Compound & Method & Remark & Ideal work of cleavage of the bulk crystal on the GB planes [J/m²] \\
\hline
the (411) twin boundary in rutile SnO2 & r2SCAN & not checked against measurements & 3.44 \\